C6H5ClN2 in P-1 by r2SCAN+D3(BJ) => bulk modulus 14 GPa